a-SiO2 surface, F surface density 4.1 nm⁻², etch step (*O)3SiF + Cl(g) → (*O)2SiClF + *O• (Cl• breaking the Si-O back bond, from the Si side), initial Si site coordination: 1 F at 1.56 Å + 3 O at 1.61/1.62/1.63 Å, A_cell = 1.45 nm² by rev-vdW-DF2//r2SCAN+rVV10 (remark: r2SCAN+rVV10 missed its lab check on barriers; one patch of a glass that a learned potential made; one site of one small amorphous model; semilocal DFT tends to lower or remove radicals' barriers; the surface is metastable, as it has a lower form; without the halogen atom's spin-orbit coupling) → apparent activation barrier relative to the separated reactants 0.65 eV
porous organosilicate glass (SiCOH) with a CH3:Si ratio of 2:3 (Si27C18O45H54 model), reaction Si-CH3 + H2S → Si-SH + CH4 of one molecule with one Si-CH3 bond, lowest-lying among such bonds considered by r2SCAN+rVV10 (remark: barely checked against measurements; the glass is a bond-switching model; probably about 0.2 eV too low, to judge by coupled cluster on molecules) → relative TS energy ΔETS (w.r.t. the gas-phase reactant and guest-free glass) 2.05 eV
low-k organosilicate glass (SiCOH) with a 1:1 CH3:Si ratio (Si22C22O33H66 supercell), reaction Si-O + H2S → Si-SH + H-O of one molecule with one Si-O bond, a single 1.63 Å bond, picked for its low TS energy, between the attacked Si (bound to 3 O, 1 C) and the leaving O (bound to 2 Si, bond angle 132°) by r2SCAN on r2SCAN+rVV10 geometries (remark: barely checked against measurements; the glass is a bond-switching model; probably about 0.2 eV too low, to judge by coupled cluster on molecules) → relative TS energy ΔETS (w.r.t. the gas-phase reactant and guest-free glass) 1.66 eV, transition-state energy above the molecule's lowest state beside the bond 1.79 eV
Si4O5N2 (amorphous), reaction Si-O + HBr → Si-Br + H-O of one molecule with one Si-O bond, scission of a representative 1.66 Å bond, with 3 O and 1 N around the attacked silicon and 2 Si subtending 93° at the leaving oxygen by r2SCAN on r2SCAN+rVV10 geometries (remark: barely checked against measurements; a learned potential made the glass; probably about 0.2 eV too low, to judge by coupled cluster on molecules; the attacked bond doesn't fully break) → relative TS energy ΔETS (w.r.t. the gas-phase reactant and guest-free glass) 2.53 eV, transition-state energy above the molecule's lowest state beside the bond 0.77 eV
Al3O3N (amorphous), reaction Al-O + H2 → Al-H + H-O of one molecule with one Al-O bond, typical-bond average, N = 2 by r2SCAN+rVV10 (remark: barely checked against measurements; a learned potential made the glass; probably about 0.2 eV too low, to judge by coupled cluster on molecules; the search is unsure in glasses with a metal; the molecule may have easier ways to react; at some sites the attacked bond doesn't fully break) → relative TS energy ΔETS (w.r.t. the gas-phase reactant and guest-free glass) 2.51 eV
Ta3N5 (amorphous), reaction Ta-N + NH3 → Ta-NH2 + H-N of one molecule with one Ta-N bond, lowest-lying among such bonds considered by r2SCAN+rVV10 (remark: barely checked against measurements; a learned potential made the glass; probably about 0.2 eV too low, to judge by coupled cluster on molecules; the search is unsure in glasses with a metal; the molecule may have easier ways to react; the attacked bond doesn't fully break) → relative TS energy ΔETS (w.r.t. the gas-phase reactant and guest-free glass) 0.38 eV
a-SiO2 (1 OH per 6 Si, Si36O75H6 supercell), reaction Si-OH + H2S → Si-SH + H2O of one molecule with one Si-OH bond, lowest-lying among such bonds considered by r2SCAN+rVV10 (remark: barely checked against measurements; the glass is a bond-switching model; probably about 0.2 eV too low, to judge by coupled cluster on molecules) → relative TS energy ΔETS (w.r.t. the gas-phase reactant and guest-free glass) 1.23 eV
a-C:H (36 at.% H, C96H54), reaction C=C + HBr → C(Br)-CH of one molecule with one C=C bond, at one 1.34 Å bond picked as typical, with the attacked C bonded to 1 H and 2 C, and the double bond's other C to 3 C at angles of 114° and 123° to the bond by rev-vdW-DF2 on r2SCAN+rVV10 geometries (remark: barely checked against measurements; the glass is a bond-switching model; probably about 0.2 eV too low, to judge by coupled cluster on molecules; the highest of 2 saddles) → relative TS energy ΔETS (w.r.t. the gas-phase reactant and guest-free glass) 1.59 eV
hydrogenated amorphous silicon carbide (a-SiC:H, 42 at.% H, Si40C44H60 cell), reaction Si-Si + HBr → Si-Br + H-Si of one molecule with one Si-Si bond, lowest-lying among such bonds considered by r2SCAN+rVV10 (remark: barely checked against measurements; the glass is a bond-switching model; probably about 0.2 eV too low, to judge by coupled cluster on molecules) → relative TS energy ΔETS (w.r.t. the gas-phase reactant and guest-free glass) 1.25 eV
amorphous SiCN:H with a hydrogen content of 21 at.% (simulation cell Si46N32C26H28), reaction Si-N + HCl → Si-Cl + H-N of one molecule with one Si-N bond, lowest-lying among such bonds considered by rev-vdW-DF2 on r2SCAN+rVV10 geometries (remark: barely checked against measurements; the glass is a bond-switching model; this glass's gap and easiest reactions may be those of defects; probably about 0.2 eV too low, to judge by coupled cluster on molecules; the molecule may have easier ways to react; the attacked bond doesn't fully break) → relative TS energy ΔETS (w.r.t. the gas-phase reactant and guest-free glass) -0.39 eV
fluorinated (111) facet of bixbyite Y2O3 carrying 3.1 F per square nanometre, ligand transfer F* + Al(CH3)3 → CH3* + AlF(CH3)2, which hands CH3 to a top Y atom (originally bonded to 3 O and 3 F), 1.94 nm^2 surface supercell by RPBE//r2SCAN+rVV10 (remark: r2SCAN+rVV10 missed its lab check on barriers; a higher saddle may lie on the way; a lower path may exist; the barrier may be largely the molecule's release from another site; the saddle may be that of another motion) → apparent activation barrier relative to the separated reactants 1.28 eV, reverse barrier height referenced to the adsorbed products 1.76 eV
Ge(110), with one H on each top Ge atom, etch step (*Ge)(*GeH)2Ge• + PF5(g) → (*Ge)(*GeH)2GeF + PF4(g) (the dangling bond taking F from PF5), 1.36 nm² cell by HSE06-D3(BJ)//r2SCAN+rVV10 with a ωB97M-V cluster correction (remark: r2SCAN+rVV10 missed its lab check on barriers; semilocal DFT tends to lower or remove radicals' barriers) → transition state energy ETS referenced to the free reactants 0.72 eV, reverse activation barrier with respect to the adsorbed final state 0.32 eV